Computed values

Formula & Space group & Case & Functional & Theoretical band gap [eV] & experiment \\
\hline
intermetallic Li2Zn & R3m, #160 & - & GGA-PBE & 0.00 & - \\
tantalum niobium oxide (TaNbO5) & Pmn21, #31 & - & HSE06@PBE & 3.99 & - \\
HfTiSi2C4 & P3m1, #156 & +1.5% (0001) biaxial strain & GW (G0W0 from PBE) & 1.56 & - \\
2H-CuAlO2 & P63/mmc & - & GW (G0W0 from PBE) & 2.92 & - \\
InGaTe2 & I222 & - & PBE+rVV10L & 0.00 & - \\
intermetallic Mo2PtAg & Pmm2, #25 & -1.2% [010] uniaxial strain & revPBE & 0.00 & - \\
intermetallic Mn3Fe3GaBi & P-6m2, #187 & - & GGA-PBE & 0.00 & - \\
barium fluoride (BaF2) & Fm-3m, #225 & in the unit cell of SrF2 & PBEsol+SOC & 7.33 & unstrained BaF2 (fluorite, Fm-3m): band gap 10.59 eV (low temperature) \\
ordered Cd0.2Mg0.8Se & I-4m2, #119 & - & GGA-PBEsol & 1.94 & - \\
α-GeSe & Pnma & - & PBE0@PBE & 1.82 & band gap 1.1 eV (orthorhombic distorted rocksalt) \\
hafnium zirconium titanium oxide (HfZr2TiO8) & Amm2, #38 & - & GGA-PBEsol & 2.75 & - \\
CsBa2PBr2 & P-6m2, #187 & - & DFT-LDA & 0.97 & - \\
NaSb2NbO6 & P4mm, #99 & - & PBE+D3(BJ) & 0.62 & - \\
AlB5N6 & P-62m, #189 & -1.5% [1-100] uniaxial strain & DFT-LDA & 3.73 & - \\
rhodium silver silicide (RhAgSi2) & Pmn21, #31 & under an applied pressure of 6 GPa & GGA-PBEsol & 0.00 & - \\
yttrium aluminum oxide (YAlO3) & R32, #155 & -2% (0001) biaxial strain & HSE06@PBE & 6.39 & - \\